ordered PbSe0.5Te0.5 (Pmmn), iodine substituting for tellurium (I_{Te}), 1 in 8 by WC => substitution energy -0.39 eV
BiIn2Au2 (Cmc21) by PBEsol => formation energy -0.14 eV/atom
InZn2Sr (R3m), (11-20) surface plane, 4.4 Å film by r2SCAN+SOC => density of states within about 0.2 eV of the Fermi level 0.845 states/eV per atom
CuAl2-type FeGe2, tantalum substituting for germanium (Ta_{Ge}), 1 in 16 by HSE06 (remark: doubtful: it includes the strain energy of another functional's geometry) => substitution energy 0.16 eV